## tetragonal LaPt₃Ga₄ (space group P4/mmm, no. 123)
r2SCAN results
ρ: 11.00 g/cc
decomposition energy (negative if stable): 24 meV atom⁻¹
E_coh: 4.92 eV per atom
N(EF): 0.48 per eV per atom

## tetragonal Bi₁₀PdO₉Br₁₀ (space group P4̄, no. 81)
r2SCAN+rVV10 results
ρ: 8.06 g/cc
decomposition energy (negative if stable): 94 meV atom⁻¹
E_coh: 3.47 eV per atom